Calculated properties

PBEsol run on Mo [Im-3m], randomly placed Ag atoms on Mo sites, 6.0 per 100 lattice sites finished: typical Ag–Ag nearest-neighbor distance = 3.16 Å, typical shortest Ag–Mo distance for each Ag atom = 2.75 Å, typical Mo–Mo nearest-neighbor distance = 2.66 Å